transition-state theory on r²SCAN-D4//PBE0-D3(BJ) gives the gas-phase reaction SiH3(OiPr) → SiH2 + iPrOH (remark: not checked against measurements; the saddle lies below the separated products) a base-10 logarithm of the high-pressure limiting rate constant (in s⁻¹) at 200 °C of -20.0, a base-10 logarithm of the high-pressure limiting rate constant (in s⁻¹) at 300 °C of -14.1 and a base-10 logarithm of the high-pressure limiting rate constant (in s⁻¹) at 400 °C of -10.0.
PBE0-D3(BJ) predicts that the gas-phase reaction CH3CH2OH → CH3CHOH + H (remark: not checked against measurements) has an enthalpy of reaction at 298 K of 375.9 kJ/mol and an entropy change on reaction at a temperature of 298 K and a pressure of 1 bar of 126 J/(mol K).
r²SCAN on r²SCAN+rVV10 geometries predicts that an M-phase (P21/c) ZrO₂ (011) film with 8 layers of metal ions and vacuum on both sides (with 1 H2O taken up on each face per 38 Å² cell) (remark: the same calculation in r2SCAN+rVV10 missed its lab check) has a surface energy σ (mean of both faces, relative to the crystal and free H2O at 0 K) of 0.69 J/m2 and an E_ads per H₂O on the clean slab (negative if exothermic) of -2.121 eV.
r²SCAN-D4//PBE0-D3(BJ) gives the gas-phase reaction InMe2(dmp) + NH3 → InMe(NH2)(dmp) + CH4 (dmp: 3-dimethylaminopropyl) (remark: not checked against measurements; the barrier from the reactants' complex may be much higher) a ΔH‡ (298 K), one step, relative to separated reactants of 78.5 kJ/mol.
PBE0-D3(BJ)//ωB97X-D3(BJ) gives the gas-phase dissociative ionization e⁻ + AlH(tBu) → AlH⁺ + tBu + 2 e⁻ (remark: not checked against measurements) a 0 K thermochemical threshold energy of 9.57 eV.
PBEsol ΔSCF on r²SCAN+rVV10 geometries gives an As atom (in AsH2; bonded to 2 H, and to Si of the surface) of reacted AsH3 (split into AsH2 (on Si) and H (on Si)) on bare Si(100) slab with p(2×2) dimer buckling (coverage 0.85 per nm²) (remark: not checked against measurements; other products may be lower) an EB(As 3d5/2) − EB(As 3d5/2 of As bonded to 3 H in gas-phase AsH₃) of -2.53 eV.
r²SCAN with semicore states gives an O atom (bonded to 1 In and 2 Ga at 1.84 to 2.17 Å) in a-InGaZnO₄ (defect-free, quenched sample 8) (remark: such values missed their lab check; a learned potential made the glass) a nuclear quadrupole coupling constant C_Q of ¹⁷O of 4.96 MHz.
DFT-r2SCAN gives S on O's site next to a vacancy of Si in α-quartz SiO2 (P3221) (charge 0) a net Bader charge of one silicon atom located 3.1 Å from the centre of the defect of 3.23 e, a net Bader charge of one silicon atom located 3.3 Å from the centre of the defect of 3.22 e, a net Bader charge of one oxygen atom located 3.3 Å from the centre of the defect of -1.62 e, a net Bader charge of one silicon atom located 3.4 Å from the centre of the defect of 3.22 e, an average partial charge from Bader analysis of 2 oxygen atoms 3.5 Å away from the defect center of -1.61 e and a net Bader charge of one oxygen atom located 3.6 Å from the centre of the defect of -1.62 e.
RPBE + defect scattering theory gives aluminum on the nickel site (Al_Ni) in NiAl₃ (Pnma, no. 62) (remark: not checked against measurements) an average residual resistivity per at.% over crystal directions, dilute limit of 11.4 μΩ cm per at.%.
transition-state theory on r²SCAN+rVV10 predicts that the reaction O-H* + Hf(NMe2)4 → O-Hf(NMe2)3* + HNMe2 (Hf(NMe2)4 = tetrakis(dimethylamido)hafnium) at a full inhibitor layer of trimethoxy(propyl)silane (bound by Si(nPr)(OMe)3 + H* → SiC5H13O2* + CH4O; 1.6 per nm²) on amorphous Ta₂O₅ surface bearing 4.7 OH groups per nm² (1.27 nm² cell, gas at 10 Pa) (remark: not checked against measurements; one patch of a glass that a learned potential made; other bonds change too; the slab has a lower form; with estimated vibrations) has a log10(r_net / s⁻¹) per site at 150 °C, competing reactions neglected of 4.1, a log10(r_net / s⁻¹) per site at 250 °C, competing reactions neglected of 4.1 and a log10(r_net / s⁻¹) per site at 350 °C, competing reactions neglected of 3.6.
ωB97M-V//ωB97X-D3(BJ) gives the gas-phase ligand exchange Ru(CH3)Cp(CO)2 + Si2H6 → RuHCp(CO)2 + CH3SiH2SiH3 (remark: not checked against measurements; part of the path wasn't followed, so the barrier may be higher) an activation enthalpy at 298 K relative to the separated reactants on the singlet surface of 178.0 kJ/mol.
r²SCAN+rVV10 predicts that the reaction Si-C + H2 → Si-H + H-C of one molecule with one Si-C bond in a-SiC:H (42 at.% H, Si₄₀C₄₄H₆₀) (at one 1.89 Å bond picked as typical, with the attacked Si bonded to 4 C, and the leaving C to 2 H and 2 Si at angles of 105°, 107° and 115° to the bond, at the transition state) (remark: the glass is a bond-switching model; the highest of 2 saddles) has a Bader charge on Si at the site of attack of 2.69 e, a Bader charge on the leaving C atom of -1.19 e, a net atomic charge of the molecule's attacking H from Bader analysis of -0.49 e and a Bader charge on the transferred H atom of 0.19 e.
r²SCAN+rVV10 gives Li and Al co-doped wurtzite ZnO (4.17% and 4.17% of cation sites, respectively) (stress-free, one quasi-random Zn44Li2Al2O48 cell) a volumetric mass density of 5.552 g/cc, an effective frequency of polar phonons polarised perpendicular to c of 408 cm^-1 and an effective polar phonon frequency (∥ c) of 385 cm^-1.
r²SCAN+rVV10 gives a C atom (bonded to 3 H and N) of intact adsorbed MeNHNH2 on pristine copper (111) substrate (coverage 1.14 per nm²) a d_min(C–H) of 1.09 Å, a largest bonded C–H distance of 1.10 Å, a C-N bond distance of 1.46 Å and a perpendicular height above the outermost heavy atom of the adsorbate-free substrate of 3.2 Å.
r²SCAN ΔSCF on r²SCAN+rVV10 geometries gives a Cl atom (bonded to Mo, and to 2 Mo of the surface; one of 2 alike) of intact adsorbed MoCl5 on (110) surface of molybdenum with a 2×1 superstructure of oxygen in threefold hollows at half-monolayer coverage (coverage 0.89 per nm²) (remark: its lab check passed, but had no case like this; partly dissociated, with a bond stretched by over 18%; at best metastable, as a reacted form is lower) an EB(Cl 2p3/2) (EF = 0, calibrated to one experimental line) of 199.01 eV.
ωB97M-V//ωB97X-D3(BJ) gives gaseous FeCl2(CO)3 (name: tricarbonyldichloroiron) (remark: a ground state's spin is unsure) a cation energy change on optimisation from the neutral molecule's geometry of -0.38 eV and an anion energy change on optimisation from the neutral molecule's geometry of -1.07 eV.
DFT-r2SCAN gives the oxygen–titanium complex (Oᵢ–Ti_Hf) in monoclinic hafnium oxide (P2₁/c, no. 14) (charge +2, C1 symmetry, local vibrational mode: the only one) (remark: may lie within the host's longitudinal optical band) a fraction of the mode's kinetic energy localized on the defect's O atom of 0.48, a fraction of the mode's kinetic energy on one O atom 1.46 Å from the defect O atom of 0.29 and a fraction of the mode's kinetic energy on one O atom 1.48 Å from the defect O atom of 0.19.
RPBE//rev-vdW-DF2 gives Al/Co-terminated CoAl(110) with adsorbed CHC (remark: the same calculation in rev-vdW-DF2 missed its lab check) a ΔE_form (ref. CH₄(g) and H₂(g)) of 3.15 eV.
ωB97M-V/SMD//B3LYP-D4 gives the second transition state in the aqueous cleavage of the Si-Si bond of SiH2(OH)-Si(SiH3)(GeH3)2 (a cluster model of SiGe) by F⁻ (3 further explicit waters, etchant at 1 mol/L, associative path; at this point: Si-Si breaks) a Wiberg bond index of the Si–Si bond to the leaving group of 0.55, an IAO atomic charge at the Si centre of 1.18 e and a partial charge on the leaving silicon from intrinsic atomic orbital analysis of -0.24 e.
r²SCAN+rVV10 on rescaled rev-vdW-DF2 geometries gives outward N diffusion at W(110) (the most weakly bound atom of an adsorbed layer of 5.3 N atoms/nm² (3 per cell), with the others left on the surface, from its most stable site 2.15 to 4.3 Å deep to that up to 2.15 Å deep) (remark: not checked against measurements) an overall energy barrier without zero-point correction of 1.33 eV.
PBEsol + defect scattering theory gives a titanium dopant on a molybdenum site (Ti_Mo) in Mo₃Si (trimolybdenum silicide) (Pm-3n, no. 223) (remark: not checked against measurements) a dρ_0/dc (c → 0) of 3.22 μΩ cm per at.%.
DFT-r2SCAN predicts that H migration by the interstitial mechanism in HfZrO4 (Pc) (an ordered alloy, path: the lowest for long-range travel within one plane, charge +1) (remark: not checked against measurements) has a diffusion barrier of 0.84 eV.
scalar-relativistic r²SCAN predicts that an isolated pair of neutral C and Ba atoms (lowest electronic state found, relative to the separate atoms) (remark: not checked against measurements) has a potential energy of interaction with the atoms 1.6 Å apart of 0.592 eV, a potential energy of interaction with the atoms 1.8 Å apart of -1.638 eV and a potential energy of interaction with the atoms 2 Å apart of -2.653 eV.
B2GP-PLYP-D3(BJ)//ωB97X-D3(BJ) predicts that Ni(C₂H₄)(CO)⁻ formation from gaseous Ni(C₂H₄)(CO)₂ by electron-induced dipolar dissociation with loss of CO⁺ (remark: not checked against measurements; the double hybrid and the other functionals disagree; spin-contaminated) has a 0 K thermochemical threshold energy of 17.09 eV.
LAK + Boltzmann transport with a constant mean free path predicts that TlCu2S2 (I4/mmm) (r2SCAN structure) (remark: the same calculation in r2SCAN missed its lab check; so anisotropic that a polycrystal's value can lie far from the mean) has a low-field ordinary Hall constant at 295 K for a field applied along the a direction (positive if hole-like) of 3.49 ×10⁻¹⁰ m³/C, a RH (ordinary, B → 0, B ∥ c, T = 295 K, negative if electron-like) of 4.47 ×10⁻¹⁰ m³/C and a low-field ordinary Hall constant at 295 K, averaged over field directions (positive if hole-like) of 3.82 ×10⁻¹⁰ m³/C.
RPBE ΔSCF on r²SCAN+rVV10 geometries gives an N atom (bonded to 2 H and C) of gaseous isopropylamine (iPrNH2) (isolated molecule) a N 1s XPS binding energy on the vacuum scale with single-line experimental calibration of 404.65 eV and an EB(N 1s) − EB(N 1s of N bonded to 3 H in gas-phase NH₃) of -0.87 eV.
CCSD(T) with measured sublimation enthalpies and rev-vdW-DF2's formation energy of the solid gives the reaction 2 Ni(Me-amd)2(g) + SiH4(g) → Ni2Si(s) + 4 CH3CHNCH3(g) + 4 HCN(g) + 4 H2(g) (Me-amd: N,N'-dimethylacetamidinate) a ΔrH(298 K) of 2.46 eV.
HSE06-D3//r²SCAN+rVV10 predicts that GeH4 adsorbed on Si0.5Ge0.5(100)-(2×1), with one Cl on each dimer atom (coverage 0.82 per nm², intact) (remark: not checked against measurements; one random arrangement of the alloy) has an Ead (negative values indicate attraction to the surface) of -0.18 eV.
scalar-relativistic MP2 predicts that an isolated pair of neutral Sc and La atoms (lowest electronic state found, relative to the separate atoms) (remark: not checked against measurements) has a potential energy of interaction with the atoms 1.8 Å apart of 5.285 eV, a potential energy of interaction with the atoms 2 Å apart of 0.815 eV, a potential energy of interaction with the atoms 2.2 Å apart of -0.860 eV and a potential energy of interaction with the atoms 2.4 Å apart of -0.804 eV.
scalar-relativistic PBE0 predicts that the S–Tl pair (neutral atoms, isolated) (lowest electronic state found, relative to the separate atoms) (remark: not checked against measurements) has a potential energy of interaction with the atoms 0.7 Å apart of 628.8 eV, a potential energy of interaction with the atoms 0.8 Å apart of 380.1 eV and a potential energy of interaction with the atoms 0.9 Å apart of 233.4 eV.
DFT-r2SCAN predicts that a Zn atom (bonded to 4 O; 3.20 Å from the defect) at an O vacancy holding one H (charge +1; as H on metal; the missing O was bonded to 2 Ga and 2 Zn; nearest metals Ga at 1.8 Å, Zn at 2.1 Å, Ga at 2.4 Å, Zn at 2.6 Å and Ga at 3.4 Å) in amorphous Ga-Zn oxide (Ga:Zn = 2:1) (remark: such values missed their lab check; a learned potential made the glass) has a ⁶⁷Zn quadrupole coupling C_Q (eQV_zz/h) of 32.9 MHz and an asymmetry ηQ of the quadrupole coupling tensor of 0.40.
LC-ωPBE-D3(BJ)/SMD//B3LYP-D4 gives the aqueous cleavage of the Ge-Si bond of Ge(GeH3)(SiH3)(OH)-SiH3 (a cluster model of SiGe) by HF2⁻ (3 further explicit waters, etchant at 1 mol/L, direct path with no adduct) (remark: this method missed its lab check; the change with temperature is unreliable; rough, as its top isn't a saddle; ωB97M-V's barriers for Ge and SiGe are far above those from measured etch rates) a common logarithm of the transition-state theory (TST) rate per bond per second in 1 molar etchant at 80 °C of -12.9.